Simulation summary

La$_{2}$PdZnAs$_{2}$O$_{2}$ (space group P$\bar{4}$m2), +1.6% biaxial strain in the (110) plane / DFT (r2SCAN) / relative change in the (110) interplanar spacing -1.287 %
Ta$_{2}$WMo$_{2}$ (space group I4mm) / DFT (PBEsol) / calculated band gap 0.0 eV
Tl$_{2}$PbCl$_{4}$ (space group C2/m) / DFT (PBEsol) / heat of formation -1.1 eV/atom
ZrPdAuSn (space group F$\bar{4}$3m), on the lattice of ZrPdCuSn / HSE12s / calculated band gap 0.0 eV
ordered In$_{0.5}$Ga$_{0.5}$S (space group R3m) / rVV10 / reciprocal of the direction-averaged inverse hole effective mass 0.248 m0 / G$_{Hill}$ 17.89 GPa / Young's modulus (Voigt–Reuss–Hill average) 45.40 GPa / elastic stiffness c11 85.40 GPa / elastic stiffness c12 26.30 GPa
CuPdNi2Ge2 (space group P4mm) / HSE03 / DOS within ~0.2 eV of E$_{F}$ 0.397 states/eV per atom
1T-SiTe$_{2}$ (space group P$\bar{3}$m1) / rVV10 / cell volume per atom 29 Å^3/atom
Ag$_{2}$MgGeTe$_{4}$ (space group I$\bar{4}$) / AM05 / heat of formation -0.2 eV/atom
Ga2AlAsSb2 (space group P3m1) / DFT (PBEsol) / calculated band gap 0.0 eV
Cr$_{2}$AlB (space group P6$_{3}$/mmc), -1.6% uniaxial strain along [11-20] / DFT (r2SCAN) / cell volume per atom 11 Å^3/atom
Hg$_{4}$BeSeTe$_{4}$ (space group R3m) / r2SCAN+D3(BJ)-ATM / heat of formation -0.2 eV/atom
GeC (space group P4$_{2}$/mnm) / DFT (r2SCAN) / energy relative to the R3m phase 103.9 meV/atom
Mg$_{2}$ZnC$_{3}$N$_{6}$ (space group C2/m) / DFT-LDA / calculated band gap 2.8 eV
CaZnGe (space group F$\bar{4}$3m) / hybrid DFT (HSE06) / DOS within ~0.2 eV of E$_{F}$ 0.059 states/eV per atom / G$_{Hill}$ 26.83 GPa / Young's modulus (Voigt–Reuss–Hill average) 68.65 GPa / elastic stiffness c11 97.68 GPa / elastic stiffness c12 28.89 GPa / elastic stiffness c44 22.71 GPa
FrKF$_{2}$ (space group R$\bar{3}$m), -1.2% biaxial strain in the (0001) plane / r2SCAN+SOC / cell volume per atom 23 Å^3/atom
WRu$_{2}$Zn (space group P4/mmm) / DFT (r2SCAN) / density ρ 13.28 g cm⁻³ / ⟨d$_{NN}$⟩ 2.636 Å / a-axis length 3.068 Å / c-axis lattice parameter 5.996 Å / Zn-site bond length averaged over the 8 nearest neighbours 2.639 Å
LiLa2CuO2S2 (space group P-4m2), +1.6% biaxial strain in the (100) plane / PBEsol+D3 / cell volume per atom 17 Å^3/atom
RhSi$_{2}$ (space group Fm$\bar{3}$m) / MS-B86bl / cell volume per atom 15 Å^3/atom
palmierite-type Ba$_{3}$Nb$_{2}$O$_{8}$ / hybrid DFT (HSE06) / calculated minimum direct band gap 6.239 eV
Na$_{2}$InScS$_{4}$ (space group P$\bar{3}$m1) / DFT (PBEsol) / frequency of the lowest Γ-point optical mode (negative values denote imaginary frequencies) 41.02 cm^-1 / average ε$_{∞}$ 6.116 / n$_{avg}$ (long-wavelength limit, mean over directions) 2.473 / birefringence (n$_{e}$ − n$_{o}$) -0.391
CsRbAuCl (space group R3m) / DFT (PBEsol) / static ε$_{r}$ 6
InBi (space group P4/nmm) / PBEsol+D3(BJ) (remark: doubtful: it relaxed to a cell whose proportions differ from the given one's by over 8%) / heat of formation 0.0 eV/atom
NiCu3In2 (space group P-3m1), +2.4% biaxial strain in the (10-10) plane / MACE-MPA-0 (machine-learned potential) / frequency of the lowest Γ-point optical mode (negative values denote imaginary frequencies) 67.74 cm^-1
ScNaS$_{2}$ (space group R$\bar{3}$m) / r2SCAN+D3(BJ) (remark: doubtful: it includes the strain energy of another functional's geometry) / heat of formation -1.8 eV/atom